crystal  symmetry  system  functional  remark  highest Γ-point phonon frequency [cm⁻¹]
Cu2HgSnTe4  I-42m  +2.25% biaxial strain in the (001) plane  DFT (PBEsol)  without LO-TO splitting  180
nickel disilicide (NiSi₂)  P4/mmm, #123  -  DFT (PBEsol)  without LO-TO splitting  475
Rb2NaZnF6  Fm-3m  -  DFT (PBEsol)  without LO-TO splitting  442
Pb₄CdSTe₄  R3̄m, #166  uniaxial strain ∥ [11̄00]: +1%  MACE-MPA-0 (machine-learned potential)  without LO-TO splitting  209
HfZrS2Te2  P-3m1  +1.5% biaxial strain in the (0001) plane, other dimensions held  rVV10  without LO-TO splitting  283
In₄GaP₄Sb  Imm2, #44  pressure: 4.5 GPa  PET-MAD-S 1.6 (machine-learned potential)  without LO-TO splitting  360
Cd₄S₂SeTe  R3m, #160  uniaxial strain ∥ [11̄00]: -0.75%  r2SCAN meta-GGA  without LO-TO splitting  288
Sc₂GaAl₂N₅  R3m, #160  -  DFT (PBEsol)  without LO-TO splitting  730
GaAl₂B₂Sb₅  Imm2, #44  -  PET-OMAD-S (machine-learned potential)  without LO-TO splitting  518
Ag₂CdGeS₂Se₂  Fmm2, #42  in the Ag₂CdSnS₂Se₂ lattice  r2SCAN meta-GGA  without LO-TO splitting  323
Ba₂MgBi₂  Cmc2₁, #36  -  DFT (PBEsol)  without LO-TO splitting  217
Ag₂TlPBr₆  R3̄, #148  -  DFT (PBEsol)  without LO-TO splitting  237